Simulation summary

Task: estimate the HSE06 hybrid DFT result for the point defect Mn_i in elemental silicon (lowest formation energy configuration for each q).
Answer: transition level above the valence band top at a hydrostatic volume change of -1.5% (+2/+1) 0.354 eV, transition level above the valence band top at a hydrostatic volume change of +1.5% (+2/+1) 0.420 eV, transition level above the valence band top at -2% biaxial strain in the (001) plane in the most favourable orientation (+2/+1) 0.212 eV, transition level above the valence band top at +2% biaxial strain in the (001) plane in the most favourable orientation (+2/+1) 0.240 eV, transition level above the valence band top at -1% strain under uniaxial stress along [110] in the most favourable orientation (+2/+1) 0.294 eV and transition level above the valence band top at +1% strain under uniaxial stress along [110] in the most favourable orientation (+2/+1) 0.356 eV

Q: What does HSE06 hybrid DFT give for Mg on Al's site next to a vacancy of O in alpha-Al2O3 (R-3c) (in its lowest form at each charge) (remark: the supercell may bias an open shell's anisotropy; not checked against measurements)?
A: The transition level above the valence band top at a hydrostatic volume change of -1.5% (+1/0) is 3.851 eV, the transition level above the valence band top at a hydrostatic volume change of +1.5% (+1/0) is 3.954 eV, the transition level above the valence band top at -2% biaxial strain in the (001) plane (+1/0) is 3.737 eV, the transition level above the valence band top at +2% biaxial strain in the (001) plane (+1/0) is 3.869 eV, the transition level above the valence band top at -1% strain under uniaxial stress along [100] in the most favourable orientation (+1/0) is 3.888 eV and the transition level above the valence band top at +1% strain under uniaxial stress along [100] in the most favourable orientation (+1/0) is 3.902 eV.

Task: estimate the HSE06 hybrid DFT result for O on N's site next to interstitial H in wurtzite AlN (P63mc) (in its lowest form at each charge) (remark: the pair may not be bound; not checked against measurements).
Answer: transition level above the valence band top at a hydrostatic volume change of -1.5% (+2/0) 2.396 eV, transition level above the valence band top at a hydrostatic volume change of +1.5% (+2/0) 2.450 eV, transition level above the valence band top at -2% biaxial strain in the (001) plane (+2/0) 2.483 eV, transition level above the valence band top at +2% biaxial strain in the (001) plane (+2/0) 2.336 eV, transition level above the valence band top at -1% strain under uniaxial stress along [100] in the most favourable orientation (+2/0) 2.442 eV and transition level above the valence band top at +1% strain under uniaxial stress along [100] in the most favourable orientation (+2/0) 2.410 eV

Task: estimate the HSE06 hybrid DFT result for F on O's site next to interstitial H in α-quartz SiO2 (P3221) (in its lowest form at each charge) (remark: the pair may not be bound; not checked against measurements).
Answer: transition level above the valence band top at a hydrostatic volume change of -1.5% (0/-2) 7.285 eV, transition level above the valence band top at a hydrostatic volume change of +1.5% (0/-2) 7.309 eV, transition level above the valence band top at -2% biaxial strain in the (001) plane (0/-2) 7.258 eV, transition level above the valence band top at +2% biaxial strain in the (001) plane (0/-2) 7.322 eV, transition level above the valence band top at -1% strain under uniaxial stress along [100] in the most favourable orientation (0/-2) 7.301 eV and transition level above the valence band top at +1% strain under uniaxial stress along [100] in the most favourable orientation (0/-2) 7.300 eV

Task: estimate the HSE06 hybrid DFT result for the Li_Zn–Si_Ga center in indium gallium zinc oxide (P2/m) (cation-ordered structure, lowest-energy configuration for each charge state) (remark: the supercell may bias an open shell's anisotropy; not checked against measurements).
Answer: transition level above the valence band top at a hydrostatic volume change of -1.5% (+1/0) 0.377 eV, transition level above the valence band top at a hydrostatic volume change of +1.5% (+1/0) 0.495 eV, transition level above the valence band top at -2% biaxial strain in the (001) plane (+1/0) 0.598 eV, transition level above the valence band top at +2% biaxial strain in the (001) plane (+1/0) 0.267 eV, transition level above the valence band top at -1% strain under uniaxial stress along [100] (+1/0) 0.451 eV and transition level above the valence band top at +1% strain under uniaxial stress along [100] (+1/0) 0.424 eV

Task: estimate the HSE06 hybrid DFT result for F on O's site next to interstitial H in HfO2 (Pca21) (in its lowest form at each charge) (remark: the pair may not be bound; not checked against measurements).
Answer: transition level above the valence band top at a hydrostatic volume change of -1.5% (+2/0) 3.819 eV, transition level above the valence band top at a hydrostatic volume change of +1.5% (+2/0) 3.826 eV, transition level above the valence band top at +2% biaxial strain in the (001) plane (+2/0) 3.860 eV, transition level above the valence band top at -1% strain under uniaxial stress along [100] (+2/0) 3.784 eV and transition level above the valence band top at +1% strain under uniaxial stress along [100] (+2/0) 3.853 eV

Task: estimate the HSE06 hybrid DFT result for the F_i–F_i center in gallium mononitride (lowest formation energy configuration for each q) (remark: not checked against measurements).
Answer: transition level above the valence band top at a hydrostatic volume change of -1.5% (-1/-2) 2.139 eV, transition level above the valence band top at a hydrostatic volume change of +1.5% (-1/-2) 2.085 eV, transition level above the valence band top at -2% biaxial strain in the (001) plane (-1/-2) 2.178 eV, transition level above the valence band top at +2% biaxial strain in the (001) plane (-1/-2) 1.893 eV, transition level above the valence band top at -1% strain under uniaxial stress along [100] in the most favourable orientation (-1/-2) 2.085 eV and transition level above the valence band top at +1% strain under uniaxial stress along [100] in the most favourable orientation (-1/-2) 2.062 eV

Task: estimate the HSE06 hybrid DFT result for the point defect Fe_i in 4H-carborundum (lowest formation energy configuration for each q) (remark: not checked against measurements).
Answer: transition level above the valence band top at a hydrostatic volume change of -1.5% (+1/0) 1.968 eV, transition level above the valence band top at a hydrostatic volume change of +1.5% (+1/0) 1.950 eV, transition level above the valence band top at -2% biaxial strain in the (001) plane (+1/0) 1.869 eV, transition level above the valence band top at +2% biaxial strain in the (001) plane (+1/0) 1.849 eV, transition level above the valence band top at -1% strain under uniaxial stress along [100] (+1/0) 1.889 eV and transition level above the valence band top at +1% strain under uniaxial stress along [100] (+1/0) 1.919 eV